Simulation summary

According to TASK, In2Al3P3Sb2 [R3m] (at the lattice parameters of Ga2Al3P3Sb2) has a theoretical lowest direct bandgap of 0.904 eV.

According to PBEsol, CsLiHgSe2 [I-4m2] (remark: doubtful) has a static relative permittivity of 14.

At the PBEsol level, AgAlGeS4 [I-4] shows a mean clamped-ion dielectric constant of 6.748, a static refractive index n(0) averaged over directions of 2.598 and a birefringence (ne − no) of -0.051.

At the PBEsol level, Ca4BiTe2Cl [I4/mmm] (remark: doubtful) shows an electron effective mass of 0.36 mₑ.

According to PET-OMat-S (machine-learned potential), Sc3IrGa2Al3 [P-62m] has a mean atomic volume of 18 Å3/atom.

At the r2SCAN level, In4NAs3 [Amm2] shows a density of 5.837 g/cm³, a mean nearest-neighbour distance of 2.412 Å, a cell parameter a of 4.107 Å, a unit-cell parameter b of 8.281 Å, a unit cell dimension c of 11.68 Å and a mean first-shell distance at the In site of 2.430 Å.

According to HSE06, Cs2MoOBr5 [I4mm] (+3% equibiaxial strain in (001)) has a magnetization M of 0.1 μB/atom.

At the r2SCAN level, Sc4ZrTiIn6 [I4/mmm] (remark: without LO-TO splitting) shows a highest Γ-point phonon frequency of 247 cm-1.

According to PBEsol, KNaSrSn [F-43m] has a mean atomic volume of 32 Å3/atom.

At the N12 level, Ba4TeSe3 [R-3m] shows an electron effective mass of 0.42 mₑ.

At the r2SCAN level, Ta3W2Ti [P3m1] shows a ρλ along the c-axis of 8.697 10⁻¹⁶ Ω m².

According to SevenNet-l3i5 (machine-learned potential), Hf6Mo2WPd3 [Cmmm] has a formation energy of -0.5 eV/atom.

According to MGGAC, In2AlGaSe6 [P1] (remark: doubtful) has a harmonic mean of the directional hole effective masses of 0.601 mₑ.

At the PBEsol level, CsKH2Br4 [I422] shows a theoretical lowest direct bandgap of 4.379 eV.

At the r2SCAN level, AuIn3As2Te2 [P-4m2] shows a cell parameter a of 4.423 Å, a unit cell dimension c of 12.64 Å, a density of 6.355 g/cm³, a mean nearest-neighbour distance of 2.686 Å, a d_min(As–first shell) of 2.662 Å and a d_max from As to its first coordination shell of 2.668 Å.

According to N12, NaNbF6 [Fm-3m] has a theoretical band gap of 5.7 eV.

According to EAM (force field), Ti4TaCo3 [P4/mmm] (uniaxial strain ε = +0.8% along [110]) has a total energy per atom referenced to zero strain of 0.226 meV/atom and a uniaxial stress σ (positive in tension) of 0.577 GPa.

According to PBEsol, Sc2HfAlC [P4/mmm] has a mean atomic volume of 18 Å3/atom.

At the HSE06 level, Pt2Te [P6_3/mmc] shows a mean atomic volume of 19 Å3/atom.

At the HSE06 level, Sr2RhAg [P4/mmm] (remark: doubtful) shows a density of states N(E) averaged over approximately EF ± 0.2 eV of 0.195 states/eV per atom.

According to r²SCAN+SOC, ZrSc7Sn4 [I-42m] has a density of states N(E) averaged over approximately EF ± 0.4 eV of 0.724 states/eV per atom.

According to PBEsol, TlGa4AlP6 [P3m1] (remark: doubtful) has an electron effective mass of 0.26 mₑ.

According to HSE06, MnNi3S4 [P-43m] has a density of states N(E) averaged over approximately EF ± 0.2 eV of 0.319 states/eV per atom, a Hill-averaged shear modulus GH of 32.89 GPa, a VRH-averaged elastic modulus E of 86.25 GPa, a c11 of 147.6 GPa, a c12 of 40.47 GPa and a c44 of 23.46 GPa.

At the PBEsol level, 2H delafossite AgAlO2 shows a lowest optical phonon frequency at Γ (imaginary shown as negative) of 48.57 cm-1, a mean clamped-ion dielectric constant of 5.947, a static refractive index n(0) averaged over directions of 2.439 and a birefringence (ne − no) of -0.172.